First-principles data

When PbAg2S2 (space group P-3m1) is calculated with PBE0+SOC, the theoretical smallest direct gap is 1.459 eV. When Zr3Te4Se2 (space group Cm) is calculated with DFT-LDA, the density of states within about 0.4 eV of the Fermi level is 0.298 states/eV per atom. When C7Si (space group R3m) is calculated with HSE, the theoretical smallest direct gap is 4.309 eV. We ran r²SCAN on GaAl2NP2 (space group P3m1) (+1% biaxial strain in the (0001) plane) and found that its lowest optical phonon at the zone centre (negative if imaginary) is 91.06 cm⁻¹.